crystal  symmetry  system  method  remark  result
YSc2AlN4  Cmmm  +1.2% biaxial strain in the (010) plane  r²SCAN  -  distance from Sc to its farthest first-shell neighbor 2.276 Å; strain perpendicular to the (010) plane -1.090 %
Rh3Zn2Sb  P-3m1  -  LDA  -  V/N 14.0 Å3/atom
SrMoIr  P4/nmm  -  PET-OMAD-S (machine-learned potential)  -  V/N 23.4 Å3/atom
BaSeBr  Immm  -  GGA-PBEsol  -  V/N 35.2 Å3/atom
Zr2WAu  Fm-3m  -  HSE12s  -  calculated VBM–CBM gap 0.00 eV
YScZn4  C2/m  -  r²SCAN  without LO-TO splitting  ω_max(Γ) 224 cm⁻¹
ordered Ga0.8Al0.2N  R3m  -  PBEsol0  -  V/N 11.0 Å3/atom
InBiTe2  R3m  -  r²SCAN  -  conduction-band effective mass 0.23 mₑ
Pd5SnSe2  I4/mmm  +3% biaxial strain in the (001) plane  r²SCAN+D3(BJ)-ATM  -  V/N 18.5 Å3/atom
TaAgCu2  Fm-3m  -  SCAN  -  V/N 14.0 Å3/atom
Ti2Cr3Mo  R-3m  -  GGA-PBEsol  -  density of states within about 0.4 eV of the Fermi energy 0.698 states/eV per atom; isotropic shear modulus μ (Hill approximation) 73.45 GPa; VRH-averaged elastic modulus E 197.4 GPa; highest Γ-point phonon frequency of the simulation cell 412.1 cm⁻¹; alloy formation enthalpy from the Fd-3m parent compounds TiCr2 and TiMo2 22.85 meV atom⁻¹; polycrystalline Poisson's ratio ν (Hill average) 0.344
WTiS3Te  P3m1  -  r²SCAN+D3(BJ)  -  density of states within about 0.2 eV of the Fermi energy 0.415 states/eV per atom; spin polarisation near the Fermi level 28.06 %; largest atomic spin magnetic moment 0.082 μB
Ba2SnS4  Ama2  -  HISS  -  hole conductivity effective mass (directional harmonic mean) 0.799 mₑ
ordered Sc0.25Al0.75N  Pm  +3% biaxial strain in the (100) plane  GGA-PBEsol  -  calculated VBM–CBM gap 3.03 eV
HfTi4VN6  P3m1  -  HSE06  -  density of states within about 0.4 eV of the Fermi energy 0.367 states/eV per atom
NaK4NBr2  R-3m  -  r²SCAN  -  density of states within about 0.2 eV of the Fermi energy 0.480 states/eV per atom